Crystal, Space group, System, Theory, Remark, Result
ScMo2O7F, P2/c, valence-band holes, r2SCAN + SOC, -, highest power factor over relaxation time (300 K) 12 ×10¹⁰ W/(m K² s); highest power factor over relaxation time (600 K) 29 ×10¹⁰ W/(m K² s); highest power factor over relaxation time (900 K) 42 ×10¹⁰ W/(m K² s)
zinc-blende ZnSe, F-43m, -, r2SCAN, -, electron Frohlich coupling 0.377; electron polaron binding 12 meV; electron polaron mass 0.13 m_e; hole Frohlich coupling 0.850; hole polaron binding 26 meV; hole polaron mass 0.81 m_e
MoN2, P63/mmc, -, r2SCAN, -, mean on site force constant (Mo) 617 N/m; mean on site force constant (N) 404 N/m
NbS3-HP, P2_1/m, at 600 kelvin, r2SCAN+rVV10, "metallic, and in good metals electrons carry most of the heat; the lattice part leaves out scattering by electrons, so may be too high", lattice thermal conductivity (a) 0.94 W/(m K); lattice thermal conductivity (b) 8.4 W/(m K); lattice thermal conductivity (c) 1.6 W/(m K)
BaGa2SiO6, C2/c, -, r2SCAN, -, highest phonon frequency 1092 cm-1; highest longitudinal phonon frequency at gamma 1092 cm-1; mean phonon frequency 401 cm-1; Debye temperature of the mean phonon frequency 769 K; widest phonon gap 165 cm-1; zero point energy 74.6 meV/atom
BeSiSb2, I-42d, at 300 kelvin, r2SCAN+rVV10, -, cubic forces at classical thermal displacements percent of harmonic 16; four phonon percent of heat carrying phonons scattering 19; tunnelling percent of conductivity 0.00
MgMnIn4Se8, R3m, at 600 kelvin, r2SCAN+rVV10, -, lattice thermal conductivity within one 100 nm grain (a) 1.0 W/(m K); lattice thermal conductivity within one 100 nm grain (b) 1.0 W/(m K); lattice thermal conductivity within one 100 nm grain (c) 0.99 W/(m K)
Al2BiAs, I-42d, -, r2SCAN+rVV10, -, mean phonon frequency (Al) 281 cm-1; mean phonon frequency (Bi) 86 cm-1; mean phonon frequency (As) 167 cm-1
Sr2MgSb2, Cmc21, at 300 K, r2SCAN+rVV10, -, median free path (heat carriers) 22 nm; median speed (heat carriers) 1.8 km/s; median lifetime (heat carriers) 11 ps
calcium ferrite-type MgAl2O4, Pnma, at 300 K, r2SCAN, -, median speed (heat carriers along the best direction) 3.8 km/s; median lifetime (heat carriers along the best direction) 1.6 ps
AgInZrS4, Imma, -, r2SCAN, -, "rms displacement at 298 K (Ag, a) 0.140 Å; rms displacement at 298 K (Ag, b) 0.138 Å; rms displacement at 298 K (Ag, c) 0.132 Å; rms displacement at 298 K (In, a) 0.118 Å; rms displacement at 298 K (In, b) 0.102 Å; rms displacement at 298 K (In, c) 0.152 Å"
Ag2HgSiSe3S, Cm, -, r2SCAN, -, refractive indices for light polarised (at θ = 33° from z and φ = 0° from x) 2.732; refractive indices for light polarised (at θ = 57° from z and φ = 180° from x) 2.811; refractive indices for light polarised (along b) 2.994